Computed values

compound, symmetry, system, lab value, functional, result
TiS2, P-3m1, -, -, vdW-DF2, mean Fermi velocity 3.102 10⁵ m/s
rutile TiO2, P42/mnm, "(101) surface, 5.0 Å film", "TiO2 (rutile, P42/mnm): electron affinity 3.9 eV (approximate)", PBEsol, electron affinity 4.44 eV
ordered Zr0.5Ti0.5N, R-3m, "neutral Zr-on-Ti antisite defect, 28-atom cell", -, RPBE, density of states within about 0.4 eV of the Fermi level 0.398 states/eV per atom
Ni (111) surface, Fm-3m, 16.3 Å film, -, LDA, net magnetic moment 0.62 μB/atom